PBE+D2 run on PdNiSTe (No. 156) finished: density of electronic states g(E) within roughly 0.4 eV on either side of the Fermi level = 0.599 states/eV per atom
vdW-DF-cx run on ordered Hf0.5Zr0.5TiN (No. 4), 2 + 2 superlattice finished: density of electronic states g(E) within roughly 0.4 eV on either side of the Fermi level = 0.519 states/eV per atom
r2SCAN run on Ni3Sn2Bi2 (Cm) finished: density of electronic states g(E) within roughly 0.4 eV on either side of the Fermi level = 0.438 states/eV per atom
PW91 run on YAuZn (I4mm) (remark: doubtful) finished: density of electronic states g(E) within roughly 0.4 eV on either side of the Fermi level = 0.466 states/eV per atom